Calculated properties

r²SCAN run on AlGa3As3Sb in Pmm2 finished: formation energy from the elements = -0.4 eV/atom
PBEsol run on θ-TaN in P-6m2 finished: formation energy from the elements = -1.4 eV/atom; vs measured: TaN (phase not stated): formation enthalpy = -252.3 kJ/mol (298 K)
PBE run on GaIn2As3 in #119 (remark: doubtful: it includes the strain energy of another functional's geometry) finished: formation energy from the elements = -0.2 eV/atom
PET-OMat-S (machine-learned potential) run on TiCdPAs in #160 finished: formation energy from the elements = -0.2 eV/atom